DFT results

r2SCAN+rVV10 run on Zn₅Se₄S (space group Imm2, #44), (152) facet finished: surface energy γ = 0.6 J m-2
DFT (r2SCAN) run on CuMgInTe₃ (space group I-42d, #122) finished: modulus of elasticity in shear = 18 GPa, E-modulus = 48 GPa
DFT-PBEsol run on Cs₆SiS₄ (space group P6₃mc, #186) finished: modulus of elasticity in shear = 5 GPa, E-modulus = 14 GPa
DFT (r2SCAN) run on In₃SbTe₂ (space group Immm, #71) finished: calculated density = 6.80 g/cm3, energy above the convex hull of competing phases = 86 meV per atom, density of states at the Fermi level = 0.28 per eV per atom
r2SCAN+rVV10 run on Ba₃Cd₂P₄ (space group C2/m, #12) finished: total magnetic moment per atom = 0.0 Bohr magnetons per atom
G₀W₀@r2SCAN run on calcite-type ScBO₃ (space group R-3c, #167), start: r²SCAN finished: minimum direct gap from r²SCAN-based G₀W₀ = 7.60 eV, smallest vertical gap minus band gap by single-shot GW on r2SCAN orbitals = 0.00 eV
DFT (r2SCAN) run on Hf₂TcAl (space group Fm-3m, #225), (210) facet finished: vacuum work function = 3.9 eV
hybrid DFT (HSE06) run on Ba₄PtO₆ (space group R-3c, #167) finished: κ_L along the highest-κ_L direction (BTE, HSE06, 300 K) = 2.91 W m-1 K-1
hybrid DFT (HSE06) run on rhombohedral K₂Sn₂O₃ (space group R-3m, #166) finished: calculated band gap = 1.7 eV
DFT (r2SCAN) run on Mg₃HgO₄ (space group Pmn2₁, #31) finished: calculated density = 5.36 g/cm3, energy above the convex hull of competing phases = 128 meV per atom, cohesive energy (E_coh) = 4.32 eV atom⁻¹
DFT (r2SCAN) run on double perovskite Ca₂FeOsO₆ finished: enthalpy of formation = -2.2 eV atom⁻¹
hybrid DFT (HSE06) run on ErBiO₃ (space group Pnma, #62), temperature: 300 finished: lattice part of the thermal conductivity parallel to c at 300 K (Boltzmann transport theory, HSE06 hybrid DFT) = 5.27 W m-1 K-1
DFT (r2SCAN) run on wurtzstannite Cu₂ZnGeS₄ finished: lattice thermal conductivity κ_a at 300 K from r2SCAN BTE calculations = 9.01 W m-1 K-1, lattice thermal conductivity along the b axis at 300 K (BTE, r2SCAN) = 7.67 W m-1 K-1, κ_L along c at 300 K (r2SCAN-BTE) = 9.27 W m-1 K-1, phonon mean free path at 50% cumulative lattice thermal conductivity at 300 K (BTE, r2SCAN) = 177.3 nm, isotopically pure average lattice thermal conductivity at 300 K (r2SCAN, BTE) = 8.74 W m-1 K-1, proportion of heat-carrying phonon scattering due to four-phonon interactions in an r2SCAN BTE calculation at 300 K = 13.0 %
HSE06 with spin-orbit coupling where it matters, at 300 K run on ZnAlPSe (space group Pmm2, #25) finished: m*_DOS,h (HSE06) = 0.95 m0
DFT (r2SCAN) run on CuIn₂Se₄ (space group I-4, #82) finished: transport spin polarization (negative if minority spins dominate) = 0.00 %, ω_p,min over all directions = 2.41 eV, intraband plasma frequency maximised over crystal directions = 2.50 eV, electron mean free path–resistivity product λρ_0 = 25.3 10⁻¹⁶ Ω m², ρλ along the best axis = 25.0 10⁻¹⁶ Ω m², (ρλ)_max (worst axis) = 25.9 10⁻¹⁶ Ω m²
DFT (r2SCAN) run on Sc₂Si (space group Pnma, #62) finished: ω_p,mid/ω_p,max (principal values) = 0.93, solar-weighted absorptance of a planar surface = 48 %, visible light transmission (VLT) at 10 nm film thickness = 24 %, LSPR quality factor −ε′/ε″ (λ = 633 nm) = 0.00, spectral reflectance at 633 nm = 50 %, ΔR between polarizations at 633 nm = 6 points
hybrid DFT (HSE06) run on TiSnO₄ (space group Cmm2, #35) finished: calculated smallest direct band-gap energy E_g,dir = 3.61 eV
DFT (r2SCAN) run on Ag₂Ga₂TeSe₃ (space group C2, #5) finished: r2SCAN Boltzmann-transport lattice thermal conductivity κ_l along the best-conducting direction at 300 K = 0.88 W m-1 K-1
DFT (r2SCAN) run on MnFe₆Ga₆ (space group Immm, #71) finished: average volume per atom = 14 Å^3/atom
harmonic phonons in HSE06 (as a correction to r2SCAN's) run on ZnSn(BO₃)₂ (space group R-3, #148) finished: HSE06 mean phonon frequency ⟨ω⟩ = 540 cm^-1, vibrational zero-point energy (ZPE) with the HSE06 hybrid functional = 100.5 meV per atom, HSE06 frequency of the lowest cell-doubling zone-boundary mode (imaginary modes shown as negative) = 85 cm^-1, HSE06 phonon cutoff frequency ω_max = 1420 cm^-1
DFT (r2SCAN) run on Ba₂In₂Sb₃ (space group C2/m, #12) finished: transport spin polarization (negative if minority spins dominate) = 0.00 %, ω_p,min over all directions = 0.67 eV, intraband plasma frequency maximised over crystal directions = 1.95 eV, electron mean free path–resistivity product λρ_0 = 101.6 10⁻¹⁶ Ω m², ρλ along the best axis = 60.6 10⁻¹⁶ Ω m², (ρλ)_max (worst axis) = 379.2 10⁻¹⁶ Ω m²
r2SCAN0 run on Y₇ScO₁₂ (space group C2/c, #15) finished: enthalpy of formation = -3.9 eV atom⁻¹
DFT (r2SCAN) run on RbMnO₂ (space group P-1, #2) finished: enthalpy of formation = -2.0 eV atom⁻¹
DFT (r2SCAN) run on La₄Ti₃O₁₂ (space group R-3, #148) finished: optical permittivity ε_opt = 5.50, frequency of the softest optical mode at the Brillouin-zone center = 86 cm^-1, max. Gamma-point phonon frequency (incl. LO/TO splitting) = 755 cm^-1, mean infrared-active phonon frequency = 131 cm^-1